DFT results

NbMoSe3Te (space group P3m1), +1.6% biaxial strain in the (0001) plane, other dimensions held | PBE+D3(BJ) | D(E) averaged from about 0.2 eV below to about 0.2 eV above E_F 0.598 states/eV per atom | total energy per atom referenced to zero strain 5.413 meV per atom | average in-plane stress (tensile positive) 2.787 GPa